DFT results

initially bare amorphous InGaZnO4, after replacing 0.9 O per nm² by S, reaction O(surface) + 1/2 S2(g) → S(surface) + 1/2 O2(g), 1.16 nm² cell
functional: rev-vdW-DF2//r2SCAN+rVV10
remark: not checked against measurements; one patch of a glass that a learned potential made
mean reaction energy (from zero up to this coverage): 0.28 eV

AlN(10-10), with one OH on each top Al and one H on each top N, after replacing 1.1 OH per nm² by F, reaction OH(surface) + 1/2 F2(g) → F(surface) + 1/2 O2(g) + 1/2 H2(g), 0.93 nm² cell
functional: r2SCAN+rVV10
remark: not checked against measurements; the starting surface has a lower form
mean reaction energy (from zero up to this coverage): -0.77 eV

β-Si3N4(0001) with 6.0 NH2 and 6.0 NH per nm², after replacing 2.0 NH2 per nm² by Br, reaction NH2(surface) + HBr(g) → Br(surface) + NH3(g), 1.50 nm² cell
functional: HSE06//r2SCAN+rVV10
remark: not checked against measurements
mean reaction energy (from zero up to this coverage): -0.39 eV
mean reaction energy (from 0.7 per nm² up to this coverage): -0.40 eV

initially bare amorphous HfO2, after replacing 0.8 O per nm² by 2 Br each, reaction O(surface) + 2 HBr(g) → 2 Br(surface) + H2O(g), 1.20 nm² cell
functional: rev-vdW-DF2//r2SCAN+rVV10
remark: not checked against measurements; one patch of a glass that a learned potential made
mean reaction energy (from zero up to this coverage): -2.50 eV

initially bare Cu(111), after adsorbing 4.6 I per nm², reaction HI(g) → I(surface) + 1/2 H2(g), 0.66 nm² cell
functional: RPBE//r2SCAN+rVV10
remark: r2SCAN+rVV10 missed its lab check
mean reaction energy (from zero up to this coverage): -1.11 eV

initially clean Al(110) after adsorption of 26.7 H atoms per nm², reaction H(g) → H(surface), 0.90 nm² cell
functional: RPBE//r2SCAN+rVV10
remark: r2SCAN+rVV10 missed its lab check; a rebuilt layer, which a real surface needn't reach
mean reaction energy (from zero up to this coverage): -2.19 eV

initially bare Si0.5Ge0.5(100), with buckled dimers (p(2×2)), after adsorbing 16.3 F per nm², reaction HF(g) → F(surface) + 1/2 H2(g), 1.23 nm² cell
functional: rev-vdW-DF2//r2SCAN+rVV10
remark: r2SCAN+rVV10 missed its lab check on metals; a rebuilt layer, which a real surface needn't reach; one random arrangement of the alloy
mean reaction energy (from zero up to this coverage): -1.39 eV

bare buckled-dimer Ge(100), p(2×2) cell, following bromine adsorption to 3.1 × 10¹⁴ cm⁻², reaction HBr(g) → Br(surface) + 1/2 H2(g), 1.28 nm² cell
functional: RPBE//r2SCAN+rVV10
remark: r2SCAN+rVV10 missed its lab check on metals
mean reaction energy (from zero up to this coverage): -1.04 eV

bare buckled-dimer Si(100), p(2×2) cell, following bromine adsorption to 5.1 × 10¹⁴ cm⁻², reaction 1/2 Br2(g) → Br(surface), 1.18 nm² cell
functional: rev-vdW-DF2//r2SCAN+rVV10
remark: r2SCAN+rVV10 missed its lab check on metals
mean reaction energy (from zero up to this coverage): -2.25 eV
mean reaction energy (from 3.4 per nm² up to this coverage): -2.22 eV

rearranged form of amorphous Al2O3 with OH, after adsorbing 7.2 HCl per nm², reaction HCl(g) → HCl(surface, split or whole), 1.11 nm² cell
functional: HSE06//r2SCAN+rVV10
remark: not checked against measurements; a rebuilt layer, which a real surface needn't reach; one patch of a glass that a learned potential made
mean reaction energy (from zero up to this coverage): -0.66 eV
mean reaction energy (from 5.4 per nm² up to this coverage): -0.18 eV

initially clean Ru(0001) after adsorption of 1.3 N atoms per nm², reaction NH3(g) → N(surface) + 3/2 H2(g), 0.76 nm² cell
functional: RPBE//r2SCAN+rVV10
remark: r2SCAN+rVV10 missed its lab check
mean reaction energy (from zero up to this coverage): 0.02 eV

α-quartz SiO2(0001) with 9.7 geminal silanols per nm², after adsorbing 2.8 HCl per nm², reaction HCl(g) → HCl(surface, split or whole), 1.44 nm² cell
functional: RPA@PBEsol//r2SCAN+rVV10
remark: not checked against measurements
mean reaction energy (from zero up to this coverage): -0.12 eV